With r2SCAN molecular dynamics, we obtain for one impact of a neutral 15 eV He atom on pristine W(100) (incident along the normal, on a line that passes 0.93 Å from W at the top and 1.44 Å from W 1.5 Å below the top, slab at 0 K) (remark: not checked against measurements; one trajectory, not a mean) a number of target bonds broken and not re-formed of 0.00.